Calculated properties

With r²SCAN, we obtain for orthorhombic La3AgAu in Cmcm a net moment of 0.00 μB/atom.